{"formula": "Cd2MnCl6", "sg": "P-31m", "xc": "r²SCAN+rVV10", "mean electron mass [m_e]": 0.49}
{"formula": "Cd4Al2AsPN8", "sg": "Pm", "xc": "DFT-r2SCAN", "mean electron mass [m_e]": 0.24}
{"formula": "BiPTe2I2", "sg": "Pm", "xc": "N12", "remark": "doubtful", "mean electron mass [m_e]": 0.25}
{"formula": "K2Zn2STe2", "sg": "C2/m", "xc": "DFT-PBEsol", "mean electron mass [m_e]": 0.30}
{"formula": "Rb2KInI2Br2", "sg": "P2/m", "xc": "DFT (LDA)", "remark": "doubtful", "mean electron mass [m_e]": 0.50}
{"formula": "BaPdO3", "sg": "P63mc", "xc": "OFR2", "mean electron mass [m_e]": 1.39}
{"formula": "CsPN2", "sg": "Fd-3m", "xc": "DFT-HSE06", "mean electron mass [m_e]": 0.40}
{"formula": "MgTeO4", "sg": "I-4", "xc": "DFT-PBEsol", "mean electron mass [m_e]": 0.77}
{"formula": "BaSrOsH6", "sg": "F-43m", "xc": "DFT-PBEsol", "mean electron mass [m_e]": 0.91}
{"formula": "Rb2Mg2SbBi", "sg": "P4mm", "xc": "DFT-PBEsol", "mean electron mass [m_e]": 0.09}
{"formula": "BaSiCl5F", "sg": "I4mm", "xc": "DFT-r2SCAN", "remark": "doubtful", "mean electron mass [m_e]": 0.90}
{"formula": "Mg2Hg2ZnS5", "sg": "R3m", "xc": "DFT-PBEsol", "mean electron mass [m_e]": 0.11}
{"formula": "BaCaBiPO6", "sg": "R3", "xc": "DFT-PBEsol", "remark": "doubtful: two programs disagree under PBEsol", "mean electron mass [m_e]": 0.76}
{"formula": "ScYN2", "sg": "Pmmm", "xc": "DFT-r2SCAN", "remark": "doubtful", "mean electron mass [m_e]": 0.22}
{"formula": "Mg2PbSe4", "sg": "I-42m", "xc": "MS-PBEl", "mean electron mass [m_e]": 0.77}
{"formula": "Na2Tl2Se5S", "sg": "Cm", "xc": "DFT-r2SCAN", "remark": "doubtful: it relaxed to a cell whose proportions differ from the given one's by over 8%", "mean electron mass [m_e]": 0.35}
{"formula": "Cu2CdSiO4", "sg": "C2/m", "xc": "DFT (LDA)", "mean electron mass [m_e]": 0.50}
{"formula": "KRbPdH2", "sg": "Cmcm", "xc": "DFT-r2SCAN", "mean electron mass [m_e]": 0.36}
{"formula": "CuAgIn2Se2Te2", "sg": "P1", "xc": "DFT-r2SCAN", "remark": "doubtful: the gap is so narrow that the bands may be inverted", "mean electron mass [m_e]": 0.04}
{"formula": "KNaCa2Cl2Br4", "sg": "Amm2", "xc": "TM", "remark": "doubtful", "mean electron mass [m_e]": 0.75}
{"formula": "Au2Al2SeS3", "sg": "Cm", "xc": "TASK", "mean electron mass [m_e]": 0.49}
{"formula": "Mg4SeO3", "sg": "Pm-3m", "xc": "TASK", "mean electron mass [m_e]": 0.34}
{"formula": "SnGeSSe", "sg": "Pmn21", "xc": "rVV10", "remark": "doubtful", "mean electron mass [m_e]": 0.29}
{"formula": "SrCa2SSe2", "sg": "Immm", "xc": "DFT-PBEsol", "remark": "doubtful", "mean electron mass [m_e]": 0.38}
{"formula": "Mg2Cd2HgTe5", "sg": "Imm2", "xc": "DFT-PBEsol", "mean electron mass [m_e]": 0.09}
{"formula": "Zn6HgS6Se", "sg": "R3m", "xc": "r²SCAN+rVV10", "mean electron mass [m_e]": 0.19}
{"formula": "Cs3Rb3Cl2Br4", "sg": "C2", "xc": "vdW-DF2", "mean electron mass [m_e]": 0.38}
{"formula": "Cs2MgTiTe4", "sg": "I-42m", "xc": "DFT (LDA)", "mean electron mass [m_e]": 1.06}
{"formula": "Cs5AuS2Se", "sg": "P4/mmm", "xc": "DFT-r2SCAN", "mean electron mass [m_e]": 0.46}
{"formula": "CdZn3SeS3", "sg": "Amm2", "xc": "DFT-PBEsol", "mean electron mass [m_e]": 0.13}
{"formula": "PbMg2CdTeSSe2", "sg": "P1", "xc": "DFT-PBEsol", "mean electron mass [m_e]": 0.31}
{"formula": "Pb2SeBr2", "sg": "R-3m", "xc": "rVV10", "mean electron mass [m_e]": 0.25}